Compound  Space group  Theory  Result
Ag2BiCl6K  #146  r2SCAN shifted to the HSE06 gap with spin–orbit coupling  long-wavelength refractive index 1.95; high-frequency relative permittivity 3.81; RI at 589 nm 2.03; optical anisotropy Δn in the long-wavelength limit 0.030; birefringence at a wavelength of 589 nm 0.040; Abbe's number 14
AsCoO4Rb  #148  r2SCAN+U shifted to the HSE06 gap  long-wavelength refractive index 1.72; high-frequency relative permittivity 2.95; RI at 589 nm 1.74; optical anisotropy Δn in the long-wavelength limit 0.019; birefringence at a wavelength of 589 nm 0.022; Abbe's number 39
BiO6TeY  #163  r2SCAN shifted to the HSE06 gap with spin–orbit coupling  long-wavelength refractive index 2.13; high-frequency relative permittivity 4.56; RI at 589 nm 2.22; optical anisotropy Δn in the long-wavelength limit 0.069; birefringence at a wavelength of 589 nm 0.066; Abbe's number 16
MnO6Sr2U  #14  r2SCAN+U shifted to the HSE06 gap  long-wavelength refractive index 2.08; high-frequency relative permittivity 4.33; RI at 589 nm 2.17; optical anisotropy Δn in the long-wavelength limit 0.014; birefringence at a wavelength of 589 nm 0.015; direct absorption edge (α = 1 μm⁻¹) 3.14 eV